1. monoclinic HfO2 (P21/c), interstitial H next to interstitial N, net spin 1 μB at charge +3 and 0 μB at charge +2, in a metastable form at charge +2: HSE06 hybrid DFT (remark: the pair isn't bound at some charges) generalized coordinate change ΔQ, charge states +3/+2 3.54 amu^½ Å, largest atomic displacement between the +3 and +2 charge states 0.39 Å